{"formula": "Cu2O(100) with a bridging OH density of 5.6 nm⁻², as a model of the native oxide on Cu", "case": "reaction AlMe3 → C3H8Al* + H* (by C-H scission; AlMe3 = trimethylaluminium), 1.43 nm² supercell", "xc": "optB88-vdW//r²SCAN+rVV10", "remark": "not checked against measurements", "reaction energy (from the separated reactants to the adsorbed products) [eV]": -0.77}
{"formula": "bare Cu(111)", "case": "reaction HfCp(NMe2)3 → C11H22HfN3* + H* (by C-H scission; HfCp(NMe2)3 = (cyclopentadienyl)tris(dimethylamido)hafnium) at a full inhibitor layer of 3-hexyne (bound by hexyne → C6H9* + ½ H2; 2.7 per nm²), less one molecule per cell,, 1.48 nm² cell", "xc": "optB88-vdW//r²SCAN+rVV10", "remark": "not checked against measurements; the inhibitors move aside, over an unknown barrier", "reaction energy (from the separated reactants to the adsorbed products) [eV]": -0.19}
{"formula": "reaction Mo(C6H6)(CO)3* → Mo(cyclo[CCHCHCHCHCH])(CO)3* + H* on Mo(110)", "xc": "rev-vdW-DF2", "remark": "this method puts whole depositions too far uphill", "reaction energy (each species adsorbed separately) [eV]": -0.20}
{"formula": "elementary step CH3CH(CH3)CH2C(CH3)CH3* + * → CH3CH(CH3)CHC(CH3)CH3* + H* on Ru(10-15)", "xc": "r²SCAN+rVV10//rev-vdW-DF2", "remark": "not checked against measurements", "reaction energy (each species adsorbed separately) [eV]": -0.71}
{"formula": "the reaction SiH3SiH2SiH2* → SiH2SiH2* + SiH3* on Si-terminated tetragonal MoSi2(112)", "xc": "optB88-vdW//rev-vdW-DF2", "remark": "not checked against measurements", "reaction energy (each species adsorbed separately) [eV]": -0.80}
{"formula": "elementary step Al(CH3)2ClF* → Al(CH3)ClF* + CH3* on IrAl(110) with mixed Al/Ir termination", "xc": "RPBE//rev-vdW-DF2", "remark": "this method puts whole depositions too far uphill", "reaction energy (each species adsorbed separately) [eV]": -0.84}
{"formula": "HCO* dissociation to CO* + H* on the Al3Sc(111) surface exposing both Al and Sc", "xc": "RPBE//rev-vdW-DF2", "remark": "not checked against measurements", "reaction energy (each species adsorbed separately) [eV]": -0.08}
{"formula": "amorphous SiO2 with 4.1 OH per nm²", "case": "reaction [C5H13O2Si]* + Mo(cht)(CO)3 → [C5H13O2Si]Mo(cht)(CO)2* + CO (Mo(cht)(CO)3 = tricarbonyl(cycloheptatriene)molybdenum) at a full inhibitor layer of trimethoxy(propyl)silane (bound by Si(nPr)(OMe)3 + H* → SiC5H13O2* + CH4O; 2.8 per nm²), 1.45 nm² cell", "xc": "optB88-vdW//r²SCAN+rVV10", "remark": "not checked against measurements; one patch of a glass that a learned potential made; the slab has a lower form", "reaction energy (from the separated reactants to the adsorbed products) [eV]": 0.97, "reaction energy (from the separated reactants to the separated products) [eV]": 1.20}
{"formula": "reaction Ir(hfac)* + H* → Ir* + Hhfac* on Ir(211)", "case": "Hhfac: hexafluoroacetylacetone (enol), hfac: hexafluoroacetylacetonate", "xc": "r²SCAN+rVV10//rev-vdW-DF2", "remark": "this method puts whole depositions too far uphill", "reaction energy (each species adsorbed separately) [eV]": 0.51}
{"formula": "clean W(110) surface", "case": "reaction Mo(cht)(CO)3 → C10H7MoO3* + H* (by C-H scission; Mo(cht)(CO)3 = tricarbonyl(cycloheptatriene)molybdenum) at a full inhibitor layer of 3-hexyne (bound by hexyne → C6H9* + ½ H2; 3.4 per nm²), 1.48 nm² supercell", "xc": "r²SCAN+rVV10", "remark": "not checked against measurements", "reaction energy (from the separated reactants to the adsorbed products) [eV]": 1.94}
{"formula": "bare Si(001)-2×1 surface", "case": "reaction SiHCl(g) → SiHCl* (addition to dangling bonds; the Si atom bridges the two sites) at neighbouring atoms of two dimers in one row (bare Ge and bare Ge), 2.36 nm² surface cell", "xc": "r²SCAN+rVV10", "remark": "not checked against measurements; a state with two lone dangling bonds may have a lower, spin-polarized form", "reaction energy (from the separated reactants to the product) [eV]": -2.91}
{"formula": "non-crystalline TiO2 with 4.1 surface OH groups per square nanometer", "case": "reaction O-H* + Ru(tmm)(CO)3 → O-Ru(CO)3(tmm·H)* (Ru(tmm)(CO)3 = tricarbonyl(trimethylenemethane)ruthenium) at a full inhibitor layer of pyridine (bound by pyridine + H* → C5H6N*; 1.4 per nm²), 1.46 nm² supercell", "xc": "HSE06-D3(BJ)//r²SCAN+rVV10", "remark": "not checked against measurements; one patch of a glass that a learned potential made; the reference layer relaxed to a lower form", "reaction energy (from the separated reactants to the adsorbed products) [eV]": -0.43}
{"formula": "loss of one H atom from adsorbed AlH(CH3)2Br to the surface, forming Al(CH3)2Br* and H*, on Al-terminated Al3Ta(110)", "xc": "r²SCAN+rVV10//rev-vdW-DF2", "remark": "this method puts whole depositions too far uphill", "reaction energy (each species adsorbed separately) [eV]": -0.09}
{"formula": "cleavage of hydrogen from surface-bound CH2CHCHC, with CHCHCHC and H both staying adsorbed, on C54-TiSi2(111) terminated by silicon", "xc": "RPBE//rev-vdW-DF2", "remark": "not checked against measurements; the surface itself rearranges", "reaction energy (each species adsorbed separately) [eV]": 0.27}
{"formula": "RhCl(CO)2(ad) + SiCl3(ad) → Rh(CO)2(ad) + SiCl4(ad) on RhSi(011) (MnP prototype, Si termination, b < a < c)", "xc": "RPBE//rev-vdW-DF2", "remark": "this method puts whole depositions too far uphill", "reaction energy (each species adsorbed separately) [eV]": -0.03}
{"formula": "elementary step Ni(CH3)Cl* → NiCl* + CH3* on NiAl(110) with mixed Al/Ni termination", "xc": "rev-vdW-DF2", "remark": "this method puts whole depositions too far uphill", "reaction energy (each species adsorbed separately) [eV]": 0.35}
{"formula": "hydroxylated wurtzite ZnO(0001) with 5.6 bridging OH/nm²", "case": "reaction OH* + MeSO3H → O3SMe* + H2O (surface group's replacement), 1.08 nm² surface cell", "xc": "ωB97M-V//r²SCAN+rVV10", "remark": "not checked against measurements; the polar slab has an unscreened field; the product isn't quite the equation's", "reaction energy (from the separated reactants to the separated products) [eV]": -1.79, "reaction energy (from the separated reactants to the adsorbed products, before desorption) [eV]": -2.92, "desorption energy of the gaseous product [eV]": 1.13}
{"formula": "reaction chain-C6* → 2 CCC* on Al/Co-terminated CoAl(110)", "case": "chain-C6: a chain of bare carbon atoms", "xc": "rev-vdW-DF2", "remark": "not checked against measurements; the program warned about an electronic state", "reaction energy (each species adsorbed separately) [eV]": 0.08}
{"formula": "reaction H2* + Cl* → HCl* + H* on Al-terminated θ-CuAl2(001) precovered with 9.6 Cl per nm²", "case": "surface cell area 1.46 nm²", "xc": "optB88-vdW//rev-vdW-DF2", "remark": "not checked against measurements; the surface itself rearranges; an adsorbed state may be short-lived; the layer has a lower arrangement that the search missed; may include a further rebuilding of the surface", "reaction energy (each species adsorbed separately) [eV]": 0.73}
{"formula": "amorphous Si3N4 with 4.3 NH2 and 4.3 NH per nm²", "case": "reaction [C2H3O2]* + Ru(chd)(CO)3 → [C2H3O2]Ru(chd)(CO)2* + CO (Ru(chd)(CO)3 = tricarbonyl(1,3-cyclohexadiene)ruthenium) at a full inhibitor layer of acetic acid (bound by AcOH + NH2* → C2H3O2* + NH3; 4.3 per nm²), less one molecule per cell,, 1.16 nm² cell", "xc": "HSE06-D3(BJ)//r²SCAN+rVV10", "remark": "not checked against measurements; its edge-sharing tetrahedra may be unusually reactive; one patch of a glass that a learned potential made; the separated products may be too high; the slab has a lower form", "reaction energy (from the separated reactants to the separated products) [eV]": 0.87}
{"formula": "the reaction Rh(acac)(cod)* + O* → Rh(acac)* + cyclo[CH(O)CH2CH2CHCHCH2CH2CH]* on Rh(211)", "case": "acac: acetylacetonate, cod: 1,5-cyclooctadiene", "xc": "RPBE//rev-vdW-DF2", "remark": "this method puts whole depositions too far uphill", "reaction energy (each species adsorbed separately) [eV]": -0.26}
{"formula": "hydroxylated monoclinic ZrO2(-111) with 4.5 bridging OH nm⁻²", "case": "reaction EtOH → OEt* + H* (by O-H scission; EtOH = ethanol), 1.33 nm² supercell", "xc": "ωB97M-V//r²SCAN+rVV10", "remark": "not checked against measurements", "reaction energy (from the separated reactants to the adsorbed products) [eV]": -0.97}
{"formula": "step in which adsorbed RhCl(CO)2 and adsorbed AlCl3 react to give adsorbed AlCl4 and adsorbed Rh(CO)2 on Al/Rh-terminated RhAl(110)", "xc": "r²SCAN+rVV10//rev-vdW-DF2", "remark": "this method puts whole depositions too far uphill", "reaction energy (each species adsorbed separately) [eV]": -0.34}
{"formula": "the reaction HCl* → Cl* + H* on Ni/Si-terminated NiSi(111)", "xc": "rev-vdW-DF2", "remark": "not checked against measurements", "reaction energy (each species adsorbed separately) [eV]": -1.89}